Simulation summary

Within LMBJ, pyrochlore Sc2Si2O7 (#227) ((111) plane strained biaxially by -3%) is found to have a calculated lowest direct band-gap energy E_dir of 5.250 eV.
Within PBEsol, LiBiF6 (lithium bismuth fluoride) (#149) is found to have an E_f of -2.17 eV atom⁻¹.